Calculated properties

CaInBr3 [Cmcm] by r2SCAN+rVV10 → quadrupole coupling size (In) 29.3 MHz, highest NQR line (In) 4.46 MHz
LiNbRhIn [F-43m, no. 216] by r2SCAN → volume 15.7 Å³/atom
Ca2PtSi2 [C2/m, no. 12] by r2SCAN → unscreened plasma energy of free electrons 3.25 eV, least unscreened plasma energy over polarisations 1.87 eV, lowest plasmon 14.28 eV, plasmonic quality −ε1/ε2 at 633 nm 0.04, sunlight absorbed by an opaque piece 48 %, daylight through a 10 nm film 37 %
Pu(BH4)2 [R-3m] by r2SCAN → energy of formation -0.29 eV/atom